Fe3 Mo1 (space group Fm3̄m); r²SCAN; bulk modulus B: 201 GPa
ordered Ba₀.₅Sr₀.₅Te (space group R3̄m); r2SCAN+rVV10; bulk modulus B: 34 GPa
Bi2 Sr2 Zn1 (space group Cmc2₁); r2SCAN+rVV10; bulk modulus B: 33 GPa
Pd1 Rh1 Sc2 (space group Fm3̄m); r²SCAN; bulk modulus B: 135 GPa
Y12Fe6Ge (space group Im-3); r²SCAN; bulk modulus B: 55 GPa
Sm2Pd2Pb (space group P4/mbm); r²SCAN; bulk modulus B: 87 GPa
MgTe (space group Fm-3m); r2SCAN+rVV10; bulk modulus B: 52 GPa
As1 Rh1 Y1 (space group P6̄2m); r²SCAN; bulk modulus B: 134 GPa
C8H10N2O3 (space group Cc); r2SCAN+rVV10; bulk modulus B: 12 GPa
MgFe3(PO4)3 (space group P1); r2SCAN+U; bulk modulus B: 22 GPa
Co4 Na10 O9 (space group P1̄); r2SCAN+U; bulk modulus B: 56 GPa
Mg1 O3 Zn2 (space group Imm2); r²SCAN; bulk modulus B: 141 GPa
Fe3 Sc2 Si1 (space group P6₃/mmc); r²SCAN; bulk modulus B: 126 GPa
Fe1 Ir5 (space group P2/m); r²SCAN; bulk modulus B: 331 GPa
Ba1 Mn1 Se2 (space group P2₁/c); r2SCAN+rVV10; bulk modulus B: 36 GPa
N3 Sc2 Y1 (space group Immm); r²SCAN; bulk modulus B: 194 GPa
C₁₇H₁₄CoN₂O₄ (space group P1̄); r2SCAN+rVV10; bulk modulus B: 20 GPa
Au6 Ca1 Zn1 (space group P4/mmm); r²SCAN; bulk modulus B: 106 GPa
orthorhombic Ti₃Sn; r²SCAN; bulk modulus B: 117 GPa
Al12 Dy3 Ru4 (space group P6₃/mmc); r²SCAN; bulk modulus B: 132 GPa
Ni2(SO4)3 (space group R-3); r2SCAN+U; bulk modulus B: 41 GPa
Al3 Ba1 Si1 (space group I4mm); r²SCAN; bulk modulus B: 58 GPa
Sr3LaNb3O12 (space group R3); r²SCAN; bulk modulus B: 128 GPa
ScMgGaSn (space group Pmmm); r²SCAN; bulk modulus B: 67 GPa